DFT results

Compound	Symmetry	Case	Method	Remark	Result
Li₃GaAl₂O₆	C2/m, #12	neutral missing lithium atom (site 1 of 2), 36-atom cell, from the pure elements	SevenNet-0 (machine-learned potential)	-	energy of formation 4.04 eV
InGa₂P₃	P6₃mc, #186	neutral indium on the gallium site (site 2 of 2), 36-atom cell	HSE06@PBE	-	computed widest DOS gap near the Fermi level E_F 1.676 eV; computed electronic gap between occupied and empty levels 1.676 eV
ordered Ga₀.₅In₀.₅N	P3m1, #156	neutral interstitial indium, 36-atom cell	r2SCAN	-	displacement d_max of the most displaced host atom 0.790 Å
Mg₂SnBr₆	C2/m, #12	nanosheet, 1 layer	PBE0@PBE	-	ionisation energy 7.19 eV
BiSbGa₂Te₆	Pm, #6	nanosheet, 2 layers	HSE06@PBE	doubtful	ionisation energy 4.92 eV
YAuPb	F-43m	-	WC	-	computed bandgap energy 0.00 eV
(100)-oriented HfNi₂Si₂ surface	I4/mmm, #139	7.4 Å film	PBEsol	-	electronic density of states near the Fermi level (within about 0.2 eV) 0.825 states/eV per atom
(010)-oriented ordered HfTa₀.₅Nb₀.₅C₂ surface	C2/m, #12	6.4 Å film	PBE	-	electronic density of states near the Fermi level (within about 0.2 eV) 0.416 states/eV per atom